First-principles data

| formula | space group | system | theory | substitution energy [eV] |
|---|---|---|---|---|
| Pt7NiSi8 | Pm | Fe substituting for Pt (site 7 of 7), 1 in 14 | PET-OMat-S (machine-learned potential) | 0.42 |